Calculated properties

cyclo[CH2CH2CH2CH2CH2CH2CH2CH] surface species on ruthenium (0001)
functional: rev-vdW-DF2
net Bader charge on the adsorbate: -0.23 e
work function change on adsorption (one adsorbate per 1.02 nm²): -1.13 eV
highest harmonic wavenumber of the adsorbate: 2975 cm-1

Mo(NMe2)4 adsorbed on amorphous SiO2 with 4.1 OH per nm², 0.69 intact molecules per nm²
functional: r2SCAN+rVV10
remark: one small patch, and a learned potential made the glass; the surface is metastable, as it has a lower form; at best metastable, as a reacted form is lower in r2SCAN+rVV10
net Bader charge on the adsorbate: 0.18 e
vacuum level shift on adsorption: -0.84 eV